Computed values

## Zn5Pd6Fe (space group C2/m), (100) surface, thickness t = 13.0 Å
r²SCAN+rVV10 results
work function φ: 4.81 eV

## MnRb4Br6 (space group R-3c), neutral H_i, 44 atoms/cell
r2SCAN results
total spin magnetic moment of the cell: 19 μ_B
largest local magnetic moment (spin contribution): 4.637 μ_B

## Al5NbTi4 (space group Cm), neutral V_Ti (next to 9 Al and 3 Ti), 30 atoms/cell
r2SCAN results
near-Fermi-level density of states (DOS, window half-width ≈ 0.4 eV): 0.740 states/eV per atom

## BiCu7O12 (space group Im-3), neutral C_i, 40-atom supercell, referenced to the pure elements
PBEsol results
formation energy E_f: -0.79 eV